According to HSE, Sb on N's site in wurtzite GaN (P63mc) (charge +2, spin 1, about C1 symmetry, nucleus: Sb with 4 Ga at 2.44 to 2.55 Å, part of the defect and with the most spin) (remark: the ground state is unsure; the isotropic part lacks core polarization) has a smallest-magnitude principal value of the ¹²¹Sb hyperfine tensor of 107 MHz, an antimony-121 hyperfine interaction tensor eigenvalue of second-largest magnitude of 129 MHz and an antimony-121 hyperfine interaction principal value of greatest magnitude of -519 MHz.
At the HSE level, a substitutional antimony atom neighboring a substitutional zinc atom in Si-I (charge 0, spin 1/2, about Cs symmetry, nucleus: Sb with 3 Si at 2.54 Å and 1 Zn at 2.57 Å, part of the defect, 3.91 Å from the atom with the most spin) (remark: probably depends on the cell's size; the isotropic part lacks core polarization) shows a smallest-magnitude principal value of the ¹²¹Sb hyperfine tensor of -48.8 MHz, an antimony-121 hyperfine interaction tensor eigenvalue of second-largest magnitude of -61.5 MHz and an antimony-121 hyperfine interaction principal value of greatest magnitude of -63.8 MHz.